First-principles data

## Ag3BiSe4 [I-42m]
WC results
remark: doubtful: it includes the strain energy of another functional's geometry
relative energy E_rel (reference: Pc structure): -18.45 meV/atom